Within DFT (PBE), V6GaSn [F4132] is found to have a density of 7.05 g/cm^3, an energy above the lowest-energy combination of other phases of 1 meV atom⁻¹, a cohesive energy of 4.89 eV/atom and a N(EF) of 1.82 per eV per atom. Within r2SCAN+U, CsMn3O6 [Cm] is found to have a density of 4.17 g/cm^3 and an energy above the lowest-energy combination of other phases of -18 meV atom⁻¹. GaWCl6 [P21/m] was studied in r2SCAN+U+rVV10, where its density equals 3.49 g/cm^3 and its energy above the lowest-energy combination of other phases equals 23 meV atom⁻¹. Zr6RuZn2 [P-62c] was studied in r2SCAN meta-GGA, where its density equals 7.15 g/cm^3, its energy above the lowest-energy combination of other phases equals 47 meV atom⁻¹, its cohesive energy equals 5.08 eV/atom and its N(EF) equals 1.13 per eV per atom.